[DFT (r2SCAN)] amorphous Ga2O3, 12 O atoms (those within 4 Å of the defect) at an O vacancy (charge 0; the missing O was bonded to 3 Ga; nearest metals Ga at 1.6 Å, Ga at 1.8 Å, Ga at 2.1 Å, Ga at 3.1 Å and Ga at 3.3 Å) (remark: not checked against measurements; a learned potential made the glass): mean initial-state O 1s binding-energy shift (relative to the same atoms without the defect) = 0.06 eV
[DFT (r2SCAN)] amorphous indium gallium zinc oxide with an atomic ratio of In:Ga:Zn = 1:1:4, 13 O atoms (those within 4 Å of the defect) at an O vacancy (charge +2; the missing O was bonded to 1 In, 1 Ga and 2 Zn; nearest metals Zn at 2.1 Å, Zn at 2.3 Å, Ga at 2.3 Å, In at 2.6 Å and Ga at 2.9 Å) (remark: not checked against measurements; a learned potential made the glass; without the cell's charged background, about 0.2 eV higher per unit of positive charge): mean initial-state O 1s binding-energy shift (relative to the same atoms without the defect) = 0.30 eV
[DFT (r2SCAN)] amorphous indium gallium zinc oxide with an atomic ratio of In:Ga:Zn = 1:1:2, 11 O atoms (those within 4 Å of the defect) at an O vacancy (charge +2; the missing O was bonded to 1 In and 2 Ga; nearest metals Ga at 1.8 Å, In at 2.4 Å, Ga at 2.7 Å, Ga at 3.2 Å and In at 3.6 Å) (remark: not checked against measurements; a learned potential made the glass; without the cell's charged background, about 0.2 eV higher per unit of positive charge): mean initial-state O 1s binding-energy shift (relative to the same atoms without the defect) = 0.19 eV
[DFT (r2SCAN)] amorphous In-Ga oxide (In:Ga = 1:2), 12 O atoms (those within 4 Å of the defect) at an O vacancy (charge 0; the missing O was bonded to 3 In and 1 Ga; nearest metals Ga at 1.8 Å, In at 2.0 Å, In at 2.0 Å, In at 2.8 Å and In at 3.6 Å) (remark: not checked against measurements; a learned potential made the glass): mean initial-state O 1s binding-energy shift (relative to the same atoms without the defect) = 0.02 eV
[DFT (r2SCAN)] amorphous indium zinc oxide with an atomic In:Zn ratio of 1:5, 12 non-hydroxyl O atoms (those within 4 Å of the defect) at interstitial H (charge +1; as a hydroxyl; nearest metals In at 2.5 Å, Zn at 2.5 Å, Zn at 2.6 Å, Zn at 2.8 Å and Zn at 2.8 Å) (remark: not checked against measurements; a learned potential made the glass; includes a lasting rearrangement of the glass; without the cell's charged background, about 0.2 eV higher per unit of positive charge): mean initial-state O 1s binding-energy shift (relative to the same atoms without the defect) = 0.26 eV
[DFT (r2SCAN)] amorphous indium gallium zinc oxide with an atomic ratio of In:Ga:Zn = 2:1:3, 14 O atoms (those within 4 Å of the defect) at an O vacancy (charge +2; the missing O was bonded to 2 In and 1 Zn; nearest metals Zn at 2.3 Å, In at 2.3 Å, In at 2.8 Å, In at 3.1 Å and In at 3.2 Å) (remark: not checked against measurements; a learned potential made the glass; without the cell's charged background, about 0.2 eV higher per unit of positive charge): mean initial-state O 1s binding-energy shift (relative to the same atoms without the defect) = 0.04 eV
[DFT (r2SCAN)] amorphous gallium zinc oxide with an atomic Ga:Zn ratio of 5:1, 12 O atoms (those within 4 Å of the defect) at an O vacancy (charge +2; the missing O was bonded to 2 Ga and 1 Zn; nearest metals Ga at 2.0 Å, Ga at 2.1 Å, Zn at 2.5 Å, Ga at 3.6 Å and Zn at 3.7 Å) (remark: not checked against measurements; a learned potential made the glass; without the cell's charged background, about 0.2 eV higher per unit of positive charge): mean initial-state O 1s binding-energy shift (relative to the same atoms without the defect) = 0.37 eV
[DFT (r2SCAN)] amorphous indium gallium oxide with an atomic In:Ga ratio of 3:1, 12 O atoms (those within 4 Å of the defect) at an O vacancy holding one H (charge -1; as H on metal; the missing O was bonded to 4 In; nearest metals In at 2.0 Å, In at 2.3 Å, In at 2.3 Å, In at 2.3 Å and In at 3.6 Å) (remark: not checked against measurements; a learned potential made the glass; it may ionize in a larger cell; metals trap two of the electrons, and in HSE06 such forms are almost never as stable as charge +1; without the cell's charged background, about 0.2 eV higher per unit of positive charge): mean initial-state O 1s binding-energy shift (relative to the same atoms without the defect) = -0.06 eV
[PBEsol on HSE06 geometries] amorphous HfO2 on an amorphous Al2O3 substrate, model's 3 O atoms bonded to two Al in the amorphous Al2O3 in a stack (remark: atoms' shifts narrowly missed their lab check; one small model of the interface): mean initial-state O 1s binding-energy shift (relative to the mean line inside the amorphous Al2O3) = -0.63 eV, lowest initial-state O 1s binding-energy shift (relative to the mean line inside the amorphous Al2O3) = -0.85 eV, highest initial-state O 1s binding-energy shift (relative to the mean line inside the amorphous Al2O3) = -0.34 eV
[DFT (r2SCAN)] amorphous indium gallium zinc oxide with an atomic ratio of In:Ga:Zn = 2:3:1, 17 non-hydroxyl O atoms (those within 4 Å of the defect) at an O vacancy holding two H (charge +2; as one H on metal and a hydroxyl; the missing O was bonded to 1 In and 2 Ga; nearest metals Ga at 1.9 Å, In at 2.1 Å, Ga at 2.5 Å, In at 3.1 Å and Ga at 3.5 Å) (remark: not checked against measurements; a learned potential made the glass; without the cell's charged background, about 0.2 eV higher per unit of positive charge): mean initial-state O 1s binding-energy shift (relative to the same atoms without the defect) = 0.28 eV
[DFT (r2SCAN)] amorphous indium gallium zinc oxide with an atomic ratio of In:Ga:Zn = 2:1:2, 19 non-hydroxyl O atoms (those within 4 Å of the defect) at an O vacancy holding two H (charge +2; as one H on metal and a hydroxyl; the missing O was bonded to 2 In and 1 Zn; nearest metals In at 1.8 Å, Zn at 2.5 Å, Zn at 2.7 Å, In at 2.8 Å and Zn at 3.2 Å) (remark: not checked against measurements; a learned potential made the glass; the structure isn't a minimum in HSE06; includes a lasting rearrangement of the glass; without the cell's charged background, about 0.2 eV higher per unit of positive charge): mean initial-state O 1s binding-energy shift (relative to the same atoms without the defect) = 0.01 eV
[DFT (r2SCAN)] amorphous In-Zn oxide (In:Zn = 5:1), 10 non-hydroxyl O atoms (those within 4 Å of the defect) at interstitial H (charge -1; as a hydroxyl; nearest metals In at 2.7 Å, In at 2.7 Å, In at 2.9 Å, In at 3.3 Å and In at 3.3 Å) (remark: not checked against measurements; a learned potential made the glass; metals trap two of the electrons, and in HSE06 such forms are almost never as stable as charge +1; includes a lasting rearrangement of the glass; without the cell's charged background, about 0.2 eV higher per unit of positive charge): mean initial-state O 1s binding-energy shift (relative to the same atoms without the defect) = 0.00 eV
[DFT (r2SCAN)] amorphous indium zinc oxide with an atomic In:Zn ratio of 2:1, 10 O atoms (those within 4 Å of the defect) at interstitial H (charge -1; as H on metal; nearest metals In at 1.9 Å, In at 2.0 Å, Zn at 2.5 Å, Zn at 2.8 Å and In at 3.0 Å) (remark: not checked against measurements; a learned potential made the glass; usually not the lowest form at this charge; without the cell's charged background, about 0.2 eV higher per unit of positive charge): mean initial-state O 1s binding-energy shift (relative to the same atoms without the defect) = -0.14 eV
[DFT (r2SCAN)] amorphous indium zinc oxide with an atomic In:Zn ratio of 1:1, 10 O atoms (those within 4 Å of the defect) at an O vacancy (charge +2; the missing O was bonded to 1 In and 2 Zn; nearest metals Zn at 2.1 Å, Zn at 2.1 Å, In at 2.5 Å, In at 3.4 Å and Zn at 3.5 Å) (remark: not checked against measurements; a learned potential made the glass; without the cell's charged background, about 0.2 eV higher per unit of positive charge): mean initial-state O 1s binding-energy shift (relative to the same atoms without the defect) = 0.22 eV
[DFT (r2SCAN)] amorphous indium gallium zinc oxide with an atomic ratio of In:Ga:Zn = 1:4:1, 12 O atoms (those within 4 Å of the defect) at an O vacancy (charge 0; the missing O was bonded to 1 In and 2 Ga; nearest metals In at 1.2 Å, Ga at 1.6 Å, Ga at 3.2 Å, Ga at 3.3 Å and Ga at 3.4 Å) (remark: not checked against measurements; a learned potential made the glass; includes a lasting rearrangement of the glass): mean initial-state O 1s binding-energy shift (relative to the same atoms without the defect) = -0.07 eV
[DFT (r2SCAN)] amorphous In-Ga oxide (In:Ga = 2:1), 14 O atoms (those within 4 Å of the defect) at an O vacancy holding two H (charge 0; as two H on metals; the missing O was bonded to 2 In and 2 Ga; nearest metals Ga at 2.0 Å, Ga at 2.0 Å, In at 2.6 Å, In at 2.6 Å and Ga at 3.5 Å) (remark: not checked against measurements; a learned potential made the glass): mean initial-state O 1s binding-energy shift (relative to the same atoms without the defect) = -0.07 eV